{"formula": "ScCoPtAg", "sg": "#47", "xc": "DFT (r2SCAN)", "calculated density [g/cm3]": 10.83, "avg. NN distance rNN [angstrom]": 2.793, "mean separation ⟨d⟩ between platinum and its 12 closest neighbors [angstrom]": 2.804, "mean separation ⟨d⟩ between cobalt and its 12 closest neighbors [angstrom]": 2.804}
{"formula": "MgZnTe2", "sg": "Pmc21", "xc": "DFT (r2SCAN)", "static dielectric constant": 8.8}
{"formula": "Ge2S3Te", "sg": "#31", "case": "cell parameters taken from Sn2S3Te", "xc": "DFT (LDA)", "mean density of states in a window of roughly ±0.4 eV centred on EF [states/eV per atom]": 0.477}
{"formula": "YAu2Ge2", "sg": "#139", "xc": "OFR2", "mean density of states in a window of roughly ±0.2 eV centred on EF [states/eV per atom]": 0.250}
{"formula": "La2Mn2O3Te2", "sg": "#139", "case": "-0.8% equibiaxial strain in (100)", "xc": "DFT (PBEsol)", "remark": "doubtful: the result may have an error that comes from the set-up or the analysis", "maximum spin magnetic moment on a single atom [μB]": 3.707}
{"formula": "Pb5C4Ge", "sg": "#82", "xc": "hybrid DFT (HSE06)", "formation enthalpy [eV/atom]": 1.33}
{"formula": "Li2BaTe2", "sg": "#139", "xc": "PBEsol+D3", "mean atomic volume [Å³/atom]": 27.1}
{"formula": "In3Se2S2", "sg": "#12", "case": "-1.5% equibiaxial strain in (001)", "xc": "DFT (r2SCAN)", "mean density of states in a window of roughly ±0.2 eV centred on EF [states/eV per atom]": 0.183, "E_strain [meV per atom]": 3.656, "mean biaxial stress (tension positive) [GPa]": -1.647}
{"formula": "Cd4SSe2Te", "sg": "#65", "xc": "DFT (r2SCAN)", "frequency of the lowest Γ-point optical mode (negative values denote imaginary frequencies) [cm-1]": -50.66}
{"formula": "SrAgZnSi2", "sg": "I-4m2", "xc": "SevenNet-l3i5 (machine-learned potential)", "remark": "without LO-TO splitting", "top zone-centre optical mode [cm-1]": 388}
{"formula": "CaLaCuGa", "sg": "#216", "xc": "vdW-DF-C09", "mean atomic volume [Å³/atom]": 23.4}
{"formula": "Ba3HfZrTiO9", "sg": "#156", "xc": "r²SCAN+D3(BJ)-ATM", "remark": "doubtful: the cell and its end members may not have kept one structure", "energy relative to the composition-weighted average of Ba3HfZr2O9 and Ba3HfTi2O9 in their P-3m1 forms [meV per atom]": 0.164}